First-principles data

According to HSE06+D3, Li2HfCl6 [#148] has a calculated smallest direct gap of 5.698 eV.
At the HSE06 level, the (11-20) surface plane of CuIrS2 [#166] (14.3 Å slab) shows a calculated smallest direct gap of 1.215 eV.
At the HSE06 level, the (010) surface plane of Cd2HgS2Se [#44] (4.2 Å slab) shows a calculated smallest direct gap of 2.419 eV.
According to HISS+SOC, the (010) surface plane of Cd2STe [#26] (22.5 Å slab) has a calculated smallest direct gap of 1.691 eV.